First-principles data

Task: estimate the PBEsol result for the band of the antisymmetric Si-C stretch of CH3 bonded to Si (mixed with the rock of CH3 bonded to Si; 3 modes per cell) on (101) face of α-cristobalite SiO2 bearing 2.4 –OSi(CH3)3 and 2.4 –OH groups per square nanometer (1.6 nm² supercell) (remark: one of several forms of this termination).
Answer: average length of the stretching bonds 1.864 Å